Simulation summary

reaction TiCl4* → TiCl3* + Cl* on Al-terminated γ-TiAl(110) precovered with 6.6 C2H5 per nm², slab cell with a surface area of 1.37 nm² / harmonic transition-state theory on r2SCAN+rVV10//rev-vdW-DF2 (remark: the same calculation in rev-vdW-DF2 missed its lab check on clean surfaces' barriers; the surface itself rearranges; the energy of spin polarization is rev-vdW-DF2's; the program warned about an electronic state; an adsorbed state may be short-lived; the saddle has no imaginary mode on a rigid slab; the layer rearranges into a higher form than its reference, and a lower one may exist; may include a further rebuilding of the surface; the slab's lower magnetic state isn't used; may be too fast, as any rise to the separated fragments isn't counted) / log10(k_1/s⁻¹), forward step, T = 200 °C -6.3 / log10(k_1/s⁻¹), forward step, T = 300 °C -3.0 / log10(k_1/s⁻¹), forward step, T = 400 °C -0.7
clean Pt(111) surface, O atom (bonded to H and C, and to Pt of the surface) of intact adsorbed MeOH, coverage = 0.94/nm2 / r2SCAN+rVV10 / d(O–H) 0.97 Å / d(O–C) 1.44 Å / O–Pt bond length to the surface 2.27 Å / height above the topmost non-hydrogen atom of the adsorbate-free surface 2.3 Å
bare Ni(111) surface, ordered monolayer of the sulfonic acid C6H6O3S (R-SO3H → RSO3* + ½ H2, R = phenyl), packing density 3.85 molecules/nm², 2 per supercell / r2SCAN+rVV10 on rev-vdW-DF2 geometries (remark: this kind of calculation missed its lab check; such changes were mostly too negative) / ΔΦ -1.76 eV
sphalerite-type ZnS(110) with a 2:1 mix of molecular and dissociated (SH + H) H2S, totaling one molecule per surface Zn, band of the torsion of SH2 bonded to Zn (one mode per cell) at the reacting site before the step S-H* + HfCl4 → S-HfCl3* + HCl, 1.2 nm² per periodic cell / r2SCAN+rVV10 (remark: not checked against measurements) / out-of-plane IR intensity per cell 3.6 km/mol